First-principles data

r²SCAN+rVV10 predicts that α-cristobalite SiO2(101) (4.9 single silanols per nm²) with adsorbed OsO4 (molecularly adsorbed at 0.61 per nm²) has a closest bonding distance of adsorbate Os to surface O of 2.78 Å, a shortest O-H···O hydrogen bond length, from surface H to acceptor O of 1.99 Å and a largest change in Os–O bond distance upon adsorption of 0.009 Å.